Simulation summary

With r2SCAN, we obtain for HfCuAl (Amm2) a largest atomic moment of 0.52 μB, a magnetisation of 0.22 T, a size of the spin polarisation at Fermi level of 1 % and a lead of parallel spins over the best other order of 12 meV per magnetic atom.
With the study of a defect in DD-RSH-CAM (with r²SCAN+rVV10's lattice and size correction), we obtain for a Cs_Dy center in CsDy5S8 (C2/m) (remark: 4f levels left out) a defect's acceptor level by DD-RSH-CAM, above the valence-band top of 1.73 eV.
With HSE06, we obtain for SnB4O7 (Pmn2_1) a calculated band gap of 4.80 eV.
With r2SCAN, we obtain for BiGaO2 (P6_3/mmc) an elongation of the equilibrium shape of 1.42, a flatness of the equilibrium shape of 1, a share of the equilibrium shape on its main form of face of 53 %, a mean surface energy of the equilibrium shape of 0.35 J/m², a formation energy of a 5 nm particle of -1.333 eV per atom and a sphericity of the equilibrium shape of 0.93.
Calculations on Ta4ZnB (P4/mcc) with r2SCAN yield a mean surface energy of the equilibrium shape of 2.86 J/m², a share of the equilibrium shape on its main form of face of 26 %, a flatness of the equilibrium shape of 1, an elongation of the equilibrium shape of 1.05, a sphericity of the equilibrium shape of 0.97 and a formation energy of a 5 nm particle of -0.018 eV per atom.
Calculations on an Ag3Cd(001) slab (P4/mmm) (slab: large) with r2SCAN yield an adsorption energy of H2O by r2SCAN of -0.27 eV, an adsorption energy of NH3 by r2SCAN of -0.38 eV and an adsorption energy of H2O less that of NH3 by r2SCAN of 0.11 eV.
Calculations on a BaPdBi(11-21) slab (P-6m2) with r2SCAN yield a surface energy of 0.62 J/m².
With HSE06, we obtain for Bi7CoAl8(BO3)16 (C2) a calculated band gap of 2.65 eV.